DFT results

formula & symmetry & system & functional & remark & result & experiment \\
\hline
tetragonal ScHfPb & No. 129 & - & PET-MAD-S 1.6 (machine-learned potential) & - & Voigt–Reuss–Hill shear modulus 35.11 GPa; Hill-averaged Young's modulus 90.81 GPa; single-crystal elastic constant C11 112.9 GPa; single-crystal elastic constant C12 69.82 GPa; single-crystal elastic constant C13 34.61 GPa; single-crystal elastic constant C33 155.0 GPa & - \\
orthorhombic SrCaCuN & No. 63 & - & DFT-r2SCAN & - & formation energy -0.50 eV per atom & - \\
La2Y2Ge2O & I4/mmm & - & LDA (VWN) & - & calculated band-gap energy 0.00 eV & - \\
rhombohedral SrLi$_6$F$_8$ & No. 148 & - & DFT-r2SCAN & - & volumetric mass density 2.971 g/cm^3; average nearest-neighbour interatomic distance 1.903 Å; a-axis lattice constant 8.186 Å; lattice parameter c 8.125 Å; mean Li-site bond distance (CN = 7) 2.278 Å & - \\
tetragonal Ti$_4$CO$_2$N & No. 123 & - & DFT-r2SCAN & - & a-axis lattice constant 3.021 Å; lattice parameter c 17.10 Å; volumetric mass density 5.307 g/cm^3; average nearest-neighbour interatomic distance 2.127 Å & - \\
CaPtInSn & Cmc21 & at 2 GPa & DFT-HSE06 & - & calculated band-gap energy 0.00 eV & - \\
beta-elemental tin & - & under +4.5% shear between [110] and [001] & optB86b-vdW & - & DOS near E$_F$ (about ±0.2 eV) 0.492 states/eV per atom; mean carrier speed at the Fermi energy 12.36 10⁵ m/s; ΔE vs. the undeformed cell 2.947 meV atom⁻¹; shear stress 0.852 GPa & - \\
orthorhombic Zr$_2$Te & No. 63 & - & rev-vdW-DF2 & - & DOS near E$_F$ (about ±0.2 eV) 0.724 states/eV per atom & - \\
orthorhombic PbZn$_4$S$_3$Se$_2$ & No. 44 & - & DFT-r2SCAN & doubtful & harmonic average of the effective mass of holes over crystal directions 0.403 m_0 & - \\
Sn8Pb & I4/mmm & - & SevenNet-l3i5 (machine-learned potential) & - & wavenumber of the lowest-lying optical phonon at the Brillouin zone centre (negative if imaginary) 19.10 1/cm & - \\
CuInSe2 & Ima2 & Ima2 order & DFT-PBEsol & - & bulk modulus B$_0$ 61 GPa & CuInSe2 (chalcopyrite, I-42d): bulk modulus 48 GPa \\
tetragonal BaEuCu$_2$Se$_2$F$_2$ & No. 99 & biaxial ε$_∥$ = -2%, (001) plane & DFT-PBEsol & - & magnetization M 0.87 μB per atom & - \\